First-principles data

orthorhombic ordered Zr₀.₂₅Ti₀.₇₅Si (space group Pmmm, #47) was studied in PET-MAD-S 1.6 (machine-learned potential), where its ΔEf equals -0.52 eV/atom.

monoclinic Hf₃TaTi₂N₆ (space group C2/m, #12) (-1.5% biaxial strain in the (001) plane) was studied in DFT (PBEsol), where its DOS near EF (about ±0.4 eV) equals 0.394 states/eV per atom, its strain energy equals 9.476 meV/atom and its mean in-plane stress (negative in compression) equals -9.669 GPa.

Within DFT (PBEsol), orthorhombic FeCo₃ (space group Pmmm, #47) (-1% uniaxial strain along [010]) is found to have a calculated VBM–CBM gap of 0.00 eV.

Within non-SCC DFTB+LJ (tight binding), hexagonal boron nitride (space group P6₃/mmc, #194) (-0.5% biaxial strain in the (0001) plane) (remark: doubtful) is found to have a directionally averaged hole effective mass (harmonic mean) of 0.947 m0.

Within SCAN, orthorhombic WGeSi (space group Cmcm, #63) (+0.8% uniaxial strain along [100]) is found to have a strain energy of 1.170 meV/atom and a tension-positive uniaxial stress of 3.368 GPa.

Within DFT (PBEsol), tetragonal BeTe₃ (space group P4̄2₁m, #113) (remark: doubtful: the cell is unstable against strain in DFT) is found to have a modulus of elasticity (Hill average) of 25.58 GPa and a polycrystalline Poisson's ratio ν (Hill average) of 0.356.

rutile titanium(IV) oxide (+2.25% shear strain between [100] and [001]) was studied in DFT (PBEsol), where its directionally averaged hole effective mass (harmonic mean) equals 2.991 m0, its strain energy equals 1.969 meV/atom and its shear stress τ equals 2.688 GPa. In the lab, unstrained TiO2 (anatase, I41/amd) shows a hole mass of 0.8 m_e.

HFeS2 (space group Cmcm) was studied in DFT (PBEsol), where its ΔEf equals -0.30 eV/atom.